Task: estimate the r2SCAN result for Pd4VMo7N6 [P-6m2].
Answer: total magnetic moment per atom 0.0 μB per atom

Q: What does PBEsol against the same mixture relaxed again give for W₄Mo₄Re₃Si₂₂ [C2/m, No. 12] (compare: mixture)?
A: The PBEsol energy relative to the mixture of competing phases is 22 meV per atom.

Task: estimate the r2SCAN+U result for Al₃VO₆ [P2/c, No. 13].
Answer: total magnetic moment per atom 0.0 μB per atom

Task: estimate the r2SCAN result for Ni₅Cu₆Ga [P6₃, No. 173].
Answer: calculated Eg 0.0 eV

Task: estimate the r2SCAN result for ThRu₂P₂ [Pnma, No. 62].
Answer: calculated Eg 0.3 eV

Task: estimate the r2SCAN result for In₅Os(BO₃)₆ [P-1, No. 2].
Answer: shear elastic modulus 78 GPa and Young's modulus 204 GPa

Task: estimate the r2SCAN result for HgCdGa₃As₃Se₂ [Cc, No. 9].
Answer: calculated Eg (direct) 0.61 eV

Q: What does r2SCAN+D4 give for Bi₄GeTe₄ [P-3m1, No. 164]?
A: The atomic volume is 33 Å^3/atom.

Q: What does HSE06 (on a learned potential's structures, which DFT didn't relax again where its forces were small, with any size correction from that potential's own relaxations, and in HSE06's lattice) give for chrysoberyl-type beryllium chromite (ion: Cu, by: interstitial, directions: 1)?
A: The Em (Cu_i, lowest-barrier path, HSE06) is 1.61 eV.

Task: estimate the r2SCAN result for Zr₅Ge₃Te [Aea2, No. 41].
Answer: E_f -0.9 eV per atom

Q: What does HSE06 give for Hf2SnO6 [Pbcn]?
A: The total magnetic moment per atom is 0.0 μB per atom.

Q: What does r2SCAN+rVV10 give for Sb₂Te [R-3m, No. 166]?
A: The mass density is 6.24 g cm⁻³, the formation energy with respect to competing phases is 25 meV per atom, the energy of cohesion is 2.75 eV per atom and the electronic density of states at the Fermi level N(EF) is 0.06 per eV per atom.

Task: estimate the r2SCAN result for a (021)-oriented surface of hafnium titanate [P2/c, No. 13].
Answer: surface energy σ 1.4 J/m^2

Q: What does r2SCAN+rVV10 give for Na₂LiBa₄AgTe₄F₄ [P222, No. 16]?
A: The bulk modulus B is 40 GPa.

Q: What does r2SCAN+rVV10 give for Ni₂₆Bi₁₅S₁₆ [P1, No. 1]?
A: The total magnetic moment per atom is 0.0 μB per atom.

Q: What does r2SCAN+rVV10 give for Cs₂ZnSnSe₄ [C2/c, No. 15]?
A: The total magnetic moment per atom is 0.0 μB per atom.